Formula; Symmetry; Method; Result
CaZn2Si2; P4/nmm; r2SCAN; "unscreened intraband plasma energy 4.90 eV; unscreened plasma energy (minimum over polarisation directions) 1.87 eV; lowest plasmon energy ħω_pl 14.39 eV; fraction of incident sunlight absorbed by an opaque specimen 46 %; fraction of daylight transmitted by a 10-nm-thick film 20 %; width of the hyperbolic region 0.38 eV"
Pt6SnTe2; I4mm; r2SCAN; "unscreened intraband plasma energy 2.85 eV; unscreened plasma energy (minimum over polarisation directions) 1.15 eV; lowest plasmon energy ħω_pl 14.46 eV; fraction of incident sunlight absorbed by an opaque specimen 42 %; fraction of daylight transmitted by a 10-nm-thick film 18 %; width of the hyperbolic region 0.00 eV"
Sr2Au3Ga4Bi; P-4m2; r2SCAN; "unscreened intraband plasma energy 4.16 eV; unscreened plasma energy (minimum over polarisation directions) 2.72 eV; lowest plasmon energy ħω_pl 12.16 eV; Q_LSP (−ε′/ε″) at 633 nm 0.41; fraction of incident sunlight absorbed by an opaque specimen 36 %; fraction of daylight transmitted by a 10-nm-thick film 26 %"
CuHfNiSc; F-43m; r2SCAN; "unscreened intraband plasma energy 4.23 eV; lowest plasmon energy ħω_pl 14.29 eV; fraction of incident sunlight absorbed by an opaque specimen 42 %; fraction of daylight transmitted by a 10-nm-thick film 41 %; ⟨ε_2^inter⟩ (800–2500 nm) 30"
MgY2Zn2; P4/mbm; r2SCAN; "unscreened intraband plasma energy 3.42 eV; unscreened plasma energy (minimum over polarisation directions) 2.64 eV; lowest plasmon energy ħω_pl 12.72 eV; Q_LSP (−ε′/ε″) at 633 nm 0.25; fraction of incident sunlight absorbed by an opaque specimen 38 %; fraction of daylight transmitted by a 10-nm-thick film 31 %"
Hf2ZrSi2; P4/mbm; r2SCAN; "unscreened intraband plasma energy 3.73 eV; unscreened plasma energy (minimum over polarisation directions) 3.52 eV; lowest plasmon energy ħω_pl 18.23 eV; fraction of incident sunlight absorbed by an opaque specimen 47 %; fraction of daylight transmitted by a 10-nm-thick film 26 %; width of the hyperbolic region 0.00 eV"
AlMg4Sn; P4/mmm; r2SCAN; "unscreened intraband plasma energy 4.35 eV; unscreened plasma energy (minimum over polarisation directions) 4.02 eV; lowest plasmon energy ħω_pl 1.29 eV; above-plasmon transparency window width 0.00 eV; fraction of incident sunlight absorbed by an opaque specimen 46 %; fraction of daylight transmitted by a 10-nm-thick film 11 %"
B4Rh5Y2; Fmmm; r2SCAN; "unscreened intraband plasma energy 3.02 eV; unscreened plasma energy (minimum over polarisation directions) 2.48 eV; lowest plasmon energy ħω_pl 13.53 eV; Q_LSP (−ε′/ε″) at 633 nm 0.05; fraction of incident sunlight absorbed by an opaque specimen 46 %; fraction of daylight transmitted by a 10-nm-thick film 25 %"
Al2HfV; P4/mmm; r2SCAN; "unscreened intraband plasma energy 3.55 eV; unscreened plasma energy (minimum over polarisation directions) 3.32 eV; lowest plasmon energy ħω_pl 16.34 eV; fraction of incident sunlight absorbed by an opaque specimen 42 %; fraction of daylight transmitted by a 10-nm-thick film 23 %; width of the hyperbolic region 0.00 eV"
Ca2PtAu3Ga4; P-4m2; r2SCAN; "unscreened intraband plasma energy 5.25 eV; unscreened plasma energy (minimum over polarisation directions) 2.49 eV; lowest plasmon energy ħω_pl 11.59 eV; Q_LSP (−ε′/ε″) at 633 nm 0.97; fraction of incident sunlight absorbed by an opaque specimen 28 %; fraction of daylight transmitted by a 10-nm-thick film 31 %"
LiMg3Rh2; P-3m1; r2SCAN; "unscreened intraband plasma energy 4.35 eV; unscreened plasma energy (minimum over polarisation directions) 4.13 eV; lowest plasmon energy ħω_pl 14.11 eV; Q_LSP (−ε′/ε″) at 633 nm 0.70; fraction of incident sunlight absorbed by an opaque specimen 34 %; fraction of daylight transmitted by a 10-nm-thick film 34 %"
MgZrIr2; P4/mmm; r2SCAN; "unscreened intraband plasma energy 3.36 eV; unscreened plasma energy (minimum over polarisation directions) 1.83 eV; lowest plasmon energy ħω_pl 15.29 eV; Q_LSP (−ε′/ε″) at 633 nm 0.19; fraction of incident sunlight absorbed by an opaque specimen 43 %; fraction of daylight transmitted by a 10-nm-thick film 24 %"